rev-vdW-DF2 predicts that a 2D sheet of PtSSe (P21/m, #11) (1 layer) has a VBM depth below vacuum of 6.0 eV. DFT-PBE gives a neutral Zn-on-Mg antisite (site 2 of 2) in MgZn2O3 (Cm) (36-atom cell) a mean outward NN displacement Δr around the defect of 0.015 Å and a displacement d_max of the most displaced host atom of 0.025 Å. PET-OMAD-S (machine-learned potential) predicts that Ag3Zn (Pm-3m) has an E_form of 0.0 eV per atom. DFT (LDA) predicts that intermetallic SrMgScCd (P4mm, #99) has a lattice parameter a of 3.680 Å, a unit-cell parameter c of 7.591 Å, a ρ_calc of 4.351 g/cm³, an average nearest-neighbor distance of 3.103 Å and a shortest interatomic contact of 2.969 Å. DFT-PBE predicts that Ag2Mg2CO (R3m, #160) (under -0.8% of biaxial strain in the (0001) plane (on the ordered crystal's own axes)) has a density of electronic states g(E) within roughly 0.4 eV on either side of the Fermi level of 0.291 states/eV per atom. vdW-DF-cx gives Ni2AuSn (Cmcm) a density of electronic states g(E) within roughly 0.2 eV on either side of the Fermi level of 0.540 states/eV per atom. rev-vdW-DF2 predicts that SnSi5C3Ge3 (Pm) has a density of electronic states g(E) within roughly 0.4 eV on either side of the Fermi level of 0.095 states/eV per atom. DFT-PBE predicts that the ordered ZnS0.5Se0.5 (11-20) surface (R3m, #160) (3.9 Å film) (remark: doubtful: it includes the strain energy of another functional's geometry) has a surface energy γ of 0.2 J m-2. r²SCAN+D3(BJ) predicts that a 2D sheet of hexagonal zinc indium sulfide (P63mc, #186) (2 layers) has an average nearest-neighbor distance of 2.420 Å, a thickness between the outermost atoms of 21.85 Å and an average interlayer spacing of 12.42 Å. DFT-PBEsol gives a (111) film of Fe3Ni (about 8 Å thick, with Mo for the outermost Fe) an average nearest-neighbor distance of 2.422 Å, a thickness between the outermost atoms of 6.344 Å and a nearest-neighbor distance between a substituted site and the rest of the film of 2.487 Å. DFT-PBEsol predicts that the (0 0 1) surface plane of InBeN (indium beryllium nitride) (Cmce, #64) (7.5 Å film) has a surface energy γ of 1.6 J m-2. DFT-PBEsol predicts that the intermetallic CuNi (1 1 0) surface (P4/mmm, #123) (7.0 Å film) has a density of electronic states g(E) within roughly 0.2 eV on either side of the Fermi level of 1.148 states/eV per atom, a spin polarization near E_F of -65.52 % and a largest atomic spin magnetic moment of 0.760 μ_B. DFT-PBEsol predicts that the (11-20) surface of YCoO3 (R-3c) (5.3 Å film) has a VBM depth below vacuum of 4.9 eV. DFT-PBE gives Cd substituting for Na in rock-salt NaF (Fm-3m) (1 in 16) a total magnetization of the cell of 0.988 μ_B and a largest atomic spin magnetic moment of 0.235 μ_B. DFT-PBE gives the o-hafnium oxide (1 0 0) surface (Pca21, #29) (5.2 Å film) a VBM depth below vacuum of 7.4 eV. DFT-r2SCAN predicts that a neutral titanium-on-antimony antisite defect in ordered Zr0.5Ti0.5AlSb (F222, #22) (36-atom cell, from the pure elements) (remark: doubtful: it includes the strain energy of another functional's geometry) has a defect formation energy of 0.5 eV. optB88-vdW gives a 2D sheet of MoSSe (P-3m1, #164) (1 layer) a cleavage energy of 0.4 J m-2. DFT-PBE predicts that the (11-20) surface plane of CrPtTe2 (chromium platinum telluride) (P-3m1, #164) (8.4 Å film) has a density of electronic states g(E) within roughly 0.2 eV on either side of the Fermi level of 0.703 states/eV per atom and a largest atomic spin magnetic moment of 2.909 μ_B. HSE06@PBE predicts that the chalcopyrite zinc silicon phosphide (1 1 0) surface (5.7 Å film) has a VBM depth below vacuum of 6.0 eV. PET-OMAD-S (machine-learned potential) gives the (010) surface of BaAl2Si2 (Pnma) (4.3 Å film) a surface energy γ of 0.8 J m-2. PBE+D4 predicts that ordered Mg0.5Zn0.5Se (P3m1, #156) has an orientationally averaged effective hole mass (harmonic average) of 0.337 m0. DFT-PBEsol gives the (1 0 0) surface plane of Zr2N (zirconium nitride) (P42/mnm, #136) (5.4 Å film) an E_vac − E_F of 3.5 eV. DFT-PBEsol predicts that the WGeSi (1 0 0) surface (P4/nmm, #129) (6.5 Å film) has an average nearest-neighbor distance of 2.565 Å, a film thickness (nucleus to nucleus) of 5.191 Å and a shortest interatomic contact of 2.489 Å. DFT-r2SCAN predicts that the gold(III) oxide (0 1 0) surface (Fdd2, #43) (6.4 Å film) has a calculated min. direct gap of 0.381 eV.